Computed values

Crystal	Symmetry	Case	Functional	Result
FMoNi<sub>2</sub>O<sub>11</sub>Re<sub>2</sub>Ru	Amm2, #38	-	r2SCAN meta-GGA	volume per atom 10.8 Å³/atom
Al<sub>2</sub>BrI<sub>2</sub>P	I-42d, #122	Te<sub>I</sub>	the study of a defect (r2SCAN, against HSE06's band edges)	defect formation energy at mid-gap under the most favorable growth conditions 0.75 eV
Cs<sub>2</sub>NiO<sub>12</sub>W<sub>3</sub>	R32, #155	-	r2SCAN meta-GGA	volume per atom 14.4 Å³/atom
GeN<sub>4</sub>Sr<sub>4</sub>	C2/c, #15	-	r2SCANh	magnetic moment per atom 0.00 μB/atom